First-principles data

At the r2SCAN ΔSCF on r2SCAN+rVV10 geometries level, an O atom (in C9H23Al2O2; bonded to C and 2 Al; one of 2 alike) of the adsorbed product of the step O-SiMe3* + [AlMe2(OiPr)]2 → O-Al2Me3(OiPr)2* + SiMe4 (earlier: SiMe3(NMe2) binds at O-H and loses NMe2 as HNMe2) on (101) surface of α-cristobalite SiO2 with a single-silanol density of 4.9 nm⁻² (adsorbate coverage of 0.61 per nm²) (remark: its lab check passed, but had no case like this; the product may have lower forms) shows a core-level O 1s binding energy (from the vacuum level of the adsorbate-free surface, calibrated to one measured line) of 537.91 eV, a core-level O 1s binding-energy shift (relative to the substrate's own line) of -0.06 eV, an initial-state part of the O 1s shift (relative to the substrate's own line) of 0.14 eV and a final-state (screening) part of the O 1s shift (relative to the substrate's own line) of -0.20 eV.